First-principles data

HSE gives a neutral B self-interstitial (B_{i}) in r-boron nitride (R3m) (supercell size: 50 atoms, chemical potential limit: B-rich) (remark: doubtful: it includes the strain energy of another functional's geometry) a ΔEf of 7.09 eV.
r²SCAN predicts that a neutral In antisite on the P site (In_{P}) (site 4 of 4) in In6NP4As (P3m1) (36 atoms per supercell, pure elements as reference) has a ΔEf of 2.69 eV.
r²SCAN predicts that a neutral Rb vacancy in Rb3OI (P63/mmc) (30-atom cell, from the pure elements) has a ΔEf of 2.06 eV.
GGA-PBEsol predicts that a neutral Ti vacancy (V_{Ti}) in TiZrAs2 (R3m) (28 atoms per supercell, pure elements as reference) has a ΔEf of 2.70 eV.
PET-OMAD-S (machine-learned potential) predicts that a neutral Sn vacancy (V_{Sn}) in Sn2CuNiPd4 (Pmmm) (32 atoms per supercell, pure elements as reference) has a ΔEf of 2.64 eV.
GGA-PBEsol predicts that a neutral Sn self-interstitial (Sn_{i}) in Sn3HfS7Se (R3m) (24 atoms per supercell, pure elements as reference) has a ΔEf of -0.63 eV.
GGA-PBEsol predicts that a neutral Hf vacancy (V_{Hf}) in Zr2HfN3 (P-6m2) (48 atoms per supercell, pure elements as reference) (remark: doubtful) has a ΔEf of 4.48 eV.
HSE predicts that a neutral Ir vacancy (site 3 of 3) in W2Mo2Ir3Pt (Pmm2) (32-atom cell, from the pure elements) (remark: doubtful: it includes the strain energy of another functional's geometry) has a ΔEf of 4.19 eV.
GGA-PBEsol predicts that a neutral Ni vacancy (V_{Ni}) (5-fold site) in Ni2TiHfSi8 (P1) (36 atoms per supercell, pure elements as reference) has a ΔEf of 1.28 eV.
r²SCAN gives a neutral O vacancy (V_{O}) in MnCsO6At (P312) (27 atoms per supercell, pure elements as reference) a ΔEf of 0.53 eV.
HSE predicts that a neutral Ta vacancy (V_{Ta}) (site 7 of 7) in NbTa7C4 (P3m1) (48 atoms per supercell, pure elements as reference) (remark: doubtful: it includes the strain energy of another functional's geometry) has a ΔEf of 5.84 eV.
DFT-LDA predicts that a neutral Te vacancy (V_{Te}) (site 5 of 7) in Hg3Cd3MgTe7 (Cm) (42 atoms per supercell, pure elements as reference) (remark: doubtful: it includes the strain energy of another functional's geometry) has a ΔEf of 2.47 eV.
HSE predicts that a neutral Si vacancy (V_{Si}) (site 2 of 4) in Ge5Si2 (Cm) (supercell size: 42 atoms, chemical potential limit: Ge-rich) (remark: doubtful: it includes the strain energy of another functional's geometry) has a ΔEf of 3.43 eV.
r²SCAN+rVV10 predicts that a neutral Se vacancy (V_{Se}) (site 1 of 4) in Pb5Mg2Se7 (P-1) (28 atoms per supercell, pure elements as reference) has a ΔEf of 2.80 eV.
OFR2 predicts that a neutral Al self-interstitial (Al_{i}) in Al3Nb2Hf4C3 (C2/c) (24 atoms per supercell, pure elements as reference) (remark: doubtful: it includes the strain energy of another functional's geometry) has a ΔEf of 0.90 eV.
DFT-LDA gives a neutral Br vacancy (V_{Br}) in InCsBr2 (C2/c) (32 atoms per supercell, pure elements as reference) (remark: doubtful: it includes the strain energy of another functional's geometry) a ΔEf of 3.73 eV.